First-principles data

[harmonic transition-state theory on RPBE//rev-vdW-DF2] H-H bond scission in adsorbed H2 to give 2 H* on Ru(0001) precovered by 6.9 Cl nm⁻², in-plane cell area 1.02 nm² (remark: any barrier to entering the layer is left out): common logarithm of the reaction probability per surface collision from the gas phase at 300 °C, layer blocking not included = -5.3
[HSE06 hybrid DFT] near-interface N–H complex (N on the Si site) in Si3N4/Si(001), 2.1 Å from interface 1 on the Si side (remark: one site in one model; its depth differs with its charge): total spin moment in charge state -1 = 1 Bohr magnetons, maximum on-site spin moment from Hirshfeld partitioning, on Si, charge state -1 = 0.46 Bohr magnetons
[HSE06-D3(BJ)//r2SCAN+rVV10] Cl-covered Ge(110), neutral Se atom on Ge's site, 1.36 nm² cell (remark: r2SCAN+rVV10 missed its lab check; includes the strain of a crowded layer): surface segregation energy referenced to layer 6, negative if favored = -0.92 eV, E_seg(6→4), negative = favourable = -0.05 eV
[r2SCAN-D4//rev-vdW-DF2] gaseous Bi2(Et)4 in the saturated vapor over solid Bi2(Et)4, molecular crystal, SG P21/c, 2 f.u./primitive cell (remark: the same calculation in rev-vdW-DF2 missed its lab check on differences between like compounds; melting and decomposition are ignored; this method overstates metal-organics' vapor pressures, on average over tenfold): mol. frac. at temp. where VP is 1 Torr = 1
[r2SCAN meta-GGA] InGaZnO4 (indium gallium zinc oxide) (space group #10), zinc-vacancy pair (Zn_Ga–V_Ga), no cation disorder, net spin moment 3 μB in charge state +1 and 2 μB in charge state 0, charge state +1 being a metastable configuration (remark: the same atoms are lower as another defect; one charge would lose its carrier to a band; one vibration describes it poorly; from an extrapolated curve; such barriers missed their lab check, and real ones can be far lower): electron capture barrier from Marcus theory (initial charge state +1) = 1.40 eV, classical barrier for hole capture at charge state 0 (configuration-coordinate diagram) = 0.11 eV, activation barrier for capture of a hole at charge 0, Marcus model = 0.10 eV
[HSE06 on r2SCAN geometries] amorphous In-Ga-Zn oxide (In:Ga:Zn = 3:1:1), In atom (neighbours O at 2.13, 2.13, 2.16, 2.20 and 2.31 Å; H at 2.02 Å; nearest metal Ga at 3.02 Å; 2.02 Å from the defect) at an O vacancy holding one H (charge -1; as H on metal; the missing O was bonded to 4 In; nearest metals In at 2.2 Å, In at 2.3 Å, In at 2.5 Å, In at 2.6 Å and Ga at 3.5 Å) (remark: such values missed their lab check, which had only other elements; a learned potential made the glass; it may ionize in a larger cell; metals trap two of the electrons, and in HSE06 such forms are almost never as stable as charge +1): nuclear quadrupole interaction constant C_Q(¹¹⁵In) = 162 MHz, EFG asymmetry parameter η = 0.26
[PBEsol on r2SCAN geometries] Ni2Al3 (space group #164), vacancy-mediated yttrium diffusion, occupying the Ni lattice site, associated with a missing Ni atom (remark: not checked against measurements; the host rearranges differently round the pair and the lone vacancy; in the lowest pair an atom of Al has filled the Ni vacancy and left its own site empty): solute–vacancy binding energy (positive = attractive) = 1.45 eV
[HSE06 ΔSCF on r2SCAN+rVV10 geometries] SiO2(101) (α-cristobalite, 4.9 OCH3 nm⁻²), C atom (in C2H5S; bonded to 2 H, C and S) of reacted EtSH (split into C3H8S (with CH3 from the slab, with no bond to the surface) and H (on O)), coverage 0.61 × 10¹⁴ cm⁻² (remark: its lab check passed, but had no case like this; other products may be lower): E_B(C 1s) (adsorbate-free surface E_vac = 0, calibrated to one experimental line) = 290.39 eV
[r2SCAN meta-GGA] indium gallium oxide (amorphous, 1 In per 5 Ga), O atom (bonded to 2 In and 1 Ga; 2.74 Å from the defect) at interstitial H (charge +1; as a hydroxyl; nearest metals Ga at 2.4 Å, Ga at 2.5 Å, Ga at 2.7 Å, Ga at 2.7 Å and In at 3.5 Å) (remark: such values missed their lab check; a learned potential made the glass; includes a lasting rearrangement of the glass): ¹⁷O quadrupole coupling C_Q (eQV_zz/h) = 5.36 MHz, EFG asymmetry parameter η = 0.34
[PBEsol on r2SCAN geometries] WSi2 (tungsten silicide) (space group #139), vacancy-mediated antimony diffusion, occupying the Si lattice site, associated with a missing Si atom (remark: not checked against measurements; activation energies built on it missed their lab check): E_m in the (001) plane = 1.05 eV, upper-bound activation energy for migration in three dimensions = 1.87 eV, highest saddle-point energy for solute jumps, relative to the most stable solute–vacancy pair = 0.90 eV
[PBEsol ΔSCF on r2SCAN+rVV10 geometries] hydroxylated (-111) surface of monoclinic HfO2 (2.3 terminal OH/nm², 2.3 bridging OH/nm², 2.3 H2O/nm²), surface O atom (bonded to H and Hf, and to Zr of the adsorbate; 0.1 Å below the adsorbate-free surface's top heavy atom) beside the adsorbed product of the step O-H* + Zr(NMe2)4 → O-Zr(NMe2)3* + HNMe2, coverage 0.76 × 10¹⁴ cm⁻² (remark: its lab check passed, but had no case like this; the product may have lower forms): E_B(O 1s) (adsorbate-free surface E_vac = 0, calibrated to one experimental line) = 536.51 eV, XPS chemical shift of O 1s from the substrate component = 1.62 eV
[r2SCAN on HSE06 geometries] wurtzite GaN (space group P63mc), Cd on Ga's site, charge 0, spin 1/2, about Cs symmetry, nucleus: Ga with 4 N at 1.92 to 1.96 Å, 5.17 Å from the atom with the most spin, mean of 2 alike: nuclear quadrupole coupling constant (NQCC) of gallium-69 = -7.16 MHz, spin density integrated over the atom's Voronoi cell = 0.002 electrons
[harmonic transition-state theory on r2SCAN+rVV10//rev-vdW-DF2] RhCl2* → RhCl* + Cl* on Rh(211) already carrying 3.7 × 10¹⁴ P adatoms/cm², in-plane cell area 1.07 nm² (remark: the same calculation in rev-vdW-DF2 missed its lab check on clean surfaces' barriers; the slab's lower magnetic state isn't used): log10 k_f(200 °C) in s⁻¹ = 12.3, log10 k_f(300 °C) in s⁻¹ = 12.3, log10 k_f(400 °C) in s⁻¹ = 12.3, log10(k_rev/s⁻¹) at 300 °C, per site at unit coverages = 8.5
[r2SCAN on r2SCAN+rVV10 geometries] hydroxylated wurtzite ZnO(10-10) bearing terminal OH, bridging OH and H2O at 3.0, 3.0 and 3.0 per nm² respectively, C atom (in C2H6Al; bonded to 3 H and Al; one of 2 alike) of the adsorbed product of the step O-H* + AlMe3 → O-AlMe2* + CH4, coverage 0.75 × 10¹⁴ cm⁻² (remark: the product may have lower forms): net Bader charge of the carbon atom in the ground state = -0.64 e, C Bader charge (core-hole state, incl. hole charge) = -1.33 e, change in adsorbate Bader electron population from the ground state to the core-hole state (overestimates electron transfer) = 0.09, range (max − min) of C 1s shifts over like atoms in the initial-state approximation = 0.05 eV
[BEEF-vdW on rescaled rev-vdW-DF2 geometries] subsurface N interstitial in TiSi(210) (Si/Ti termination), axes b < c < a, the most weakly bound atom of an adsorbed layer of 5.1 N atoms/nm² (5 per cell), with the others left on the surface, most stable site 2.15 to 4.3 Å deep (remark: the same calculation in rev-vdW-DF2 missed its lab check on pure metals): ΔE relative to on-surface N = 1.08 eV
[harmonic transition-state theory on RPBE//rev-vdW-DF2] the reaction Si2Cl6* → SiCl2SiCl3* + Cl* on Mo/Si-terminated tetragonal MoSi2(110) (remark: the barrier may be too low, as DFT didn't follow the whole path; it probably has a faster way to split): log10 k_f(200 °C) in s⁻¹ = 11.8, log10 k_f(300 °C) in s⁻¹ = 11.9, log10 k_f(400 °C) in s⁻¹ = 12.0, log10(k_rev/s⁻¹) at 300 °C, per site at unit coverages = 2.2, reactive sticking coefficient at 300 °C (log10) = -5.5